Calculated properties

Sc3YN (Pm-3m) was studied in PBEsol (remark: doubtful), where its phonon-limited resistivity at 300 K equals 101.5 μΩ cm.